First-principles data

Within anisotropic Eliashberg theory in r²SCAN, MgScS2 (magnesium scandium sulfide) (#166) (spin-orbit: if heavy) is found to have a superconducting transition temperature from anisotropic Eliashberg theory in r2SCAN, including any correction for spin-orbit coupling of 0.2 K.

intermetallic NbV2 (#227) (spin-orbit: if heavy) was studied in anisotropic Eliashberg theory in r²SCAN, where its superconducting transition temperature from anisotropic Eliashberg theory in r2SCAN, including any correction for spin-orbit coupling equals 14.5 K.

Within anisotropic Eliashberg theory in r²SCAN, Ni3ZnN (nickel zinc nitride) (#221) (spin-orbit: if heavy) is found to have a superconducting transition temperature from anisotropic Eliashberg theory in r2SCAN, including any correction for spin-orbit coupling of 10.8 K.

intermetallic Cu5AgBe4 (#99) (spin-orbit: if heavy) was studied in anisotropic Eliashberg theory in r²SCAN, where its superconducting transition temperature from anisotropic Eliashberg theory in r2SCAN, including any correction for spin-orbit coupling equals 0.0 K.

Within anisotropic Eliashberg theory in r²SCAN, Ti4NbO5 (titanium niobium oxide) (#12) (spin-orbit: if heavy) is found to have a superconducting transition temperature from anisotropic Eliashberg theory in r2SCAN, including any correction for spin-orbit coupling of 12.5 K.

intermetallic La2YMg2 (#166) (spin-orbit: if heavy) was studied in anisotropic Eliashberg theory in r²SCAN, where its superconducting transition temperature from anisotropic Eliashberg theory in r2SCAN, including any correction for spin-orbit coupling equals 0.8 K.

Within anisotropic Eliashberg theory in r²SCAN, ZrNbN (zirconium niobium nitride) (#129) (spin-orbit: if heavy) is found to have a superconducting transition temperature from anisotropic Eliashberg theory in r2SCAN, including any correction for spin-orbit coupling of 8.6 K.

Within anisotropic Eliashberg theory in r²SCAN, Ba3Pd2S (barium palladium sulfide) (#65) (spin-orbit: if heavy) is found to have a superconducting transition temperature from anisotropic Eliashberg theory in r2SCAN, including any correction for spin-orbit coupling of 0.0 K.